crystal  system  functional  remark  result
amorphous HfO2 with 6.7 OH per nm², carrying the product of Ru(dmbd)(CO)3 → Ru(dmbd)(CO)2* + CO  reaction Ru(dmbd)(CO)2* + H2 → Ru(dmbd)(CO)(H2)* + CO, 1.19 nm² cell, gas at 10 Pa  transition-state theory on rev-vdW-DF2//r²SCAN+rVV10  not checked against measurements; one patch of a glass that a learned potential made; the ligand could probably leave far faster unaided; the precursor's own reaction is doubtful; with estimated vibrations  log10 of the rate constant of the reaction from the adsorbed state in s⁻¹ (250 °C) -4.5
bare W(110)  reaction MoF6 → MoF5* + F* at a full inhibitor layer of butylphosphonic acid (bound by BuPO3H2 → PC4H10O3* + ½ H2; 5.4 per nm²), 1.48 nm² cell, gas at 10 Pa  transition-state theory on optB88-vdW//r²SCAN+rVV10  not checked against measurements; each molecule is taken to wait as the bound ion; from a constrained structure, not a true saddle; the adsorbed precursor is ionized, so this holds only at about one per cell; the inhibitors move aside, over an unknown barrier; the top may be a constrained point on the way into the layer; with estimated vibrations  log10 of the rate constant of the reaction from the adsorbed state in s⁻¹ (400 °C) -3.2
Ru(0001), with a quarter layer of O in hcp hollows (2×2)  reaction [C6H5N]* + Hf(NMe2)4 → NMe2* + [C6H5N]Hf(NMe2)3 (Hf(NMe2)4 = tetrakis(dimethylamido)hafnium) at a full inhibitor layer of aniline (bound by aniline → C6H6N* + ½ H2; 4.0 per nm²), less one molecule per cell,, 1.76 nm² cell, gas at 10 Pa  transition-state theory on optB88-vdW//r²SCAN+rVV10  not checked against measurements; the top may be a constrained point on the way into the layer; with estimated vibrations  log10 of the rate constant of the reaction from the adsorbed state in s⁻¹ (250 °C) -15.0
amorphous SiO2 surface bearing 4.1 OH groups per nm²  reaction O-[C3H9Si]* + Si(OH)(OtBu)3 → O-Si(OtBu)3* + [C3H9Si]OH (Si(OH)(OtBu)3 = tris(tert-butoxy)(hydroxy)silane) at a full inhibitor layer of (dimethylamino)trimethylsilane (bound by SiMe3(NMe2) + H* → SiC3H9* + C2H7N; 2.8 per nm²), less one molecule per cell,, 1.45 nm² cell, gas at 10 Pa  transition-state theory on HSE06-D3(BJ)//r²SCAN+rVV10  not checked against measurements; a higher saddle may lie on the way; one patch of a glass that a learned potential made; the slab has a lower form; with estimated vibrations  log10 of the rate constant of the reaction from the adsorbed state in s⁻¹ (250 °C) -21.9
Cu(110) (clean surface)  reaction Ru(tmm)(CO)3 → Ru(CO)3* + tmm* (Ru(tmm)(CO)3 = tricarbonyl(trimethylenemethane)ruthenium) at a full inhibitor layer of aniline (bound by aniline → C6H6N* + ½ H2; 3.7 per nm²), 1.08 nm² cell, gas at 10 Pa  transition-state theory on optB88-vdW//r²SCAN+rVV10  not checked against measurements; a surface atom is drawn up, over an unknown barrier; from a constrained structure, not a true saddle; with estimated vibrations  log10 of the rate constant of the reaction from the adsorbed state in s⁻¹ (250 °C) -26.4
TiN(100) (clean surface)  reaction Ru(EtCp)(NC4H4) → C11H12NRu* + H* (by C-H scission, with the H going to the surface's N; Ru(EtCp)(NC4H4) = (ethylcyclopentadienyl)(pyrrolyl)ruthenium), 1.16 nm² cell, gas at 10 Pa  transition-state theory on optB88-vdW//r²SCAN+rVV10  r2SCAN+rVV10 missed its lab check on sticking probabilities; a lower, reacted state exists; crowded by its periodic images; with estimated vibrations  log10 of the rate constant of the reaction from the adsorbed state in s⁻¹ (250 °C) 4.2